| Crystal | Space group | Case | Method | Remark | Result |
|---|---|---|---|---|---|
| Hf2ZrC2N | P3m1 | - | r2SCAN | - | lattice constant a 3.273 Å; lattice parameter c 8.014 Å |
| Li₄SeO₅ | C2/c | - | LDA | doubtful: it includes the strain energy of another functional's geometry | E_f -1.74 eV per atom |
| Fe₉PtPd₂ (0001) | P-3m1 | 6.4 Å film | r2SCAN | - | density of states within about 0.2 eV of the Fermi energy 1.076 states/eV per atom; max. atomic spin moment m_s 3.068 μ_B |
| Ca₂Ir₂Ni (100) | Immm | 10.8 Å film | r2SCAN+rVV10 | - | work function 3.40 eV |
| Sr₆ZrO₈ | Fm-3m | S_O (6-fold site), 12.5% S | HSE06 | - | computed largest spacing between adjacent energy levels near the Fermi level 4.819 eV; computed HOMO-LUMO gap 4.819 eV |
| RbScGeBr₆ (11-20) | P312 | 14.0 Å film | sX-LDA | - | conduction band minimum below the vacuum level 3.47 eV |
| Sc₅GeTe₄ (100) | I4/m | 18.2 Å film | r2SCAN+D3(BJ)-ATM+SOC | doubtful: it includes the strain energy of another functional's geometry | surface energy per unit area 0.96 J/m^2 |
| WPt₈ (001) | I4/mmm | 3.9 Å film | r2SCAN | - | work function 5.62 eV |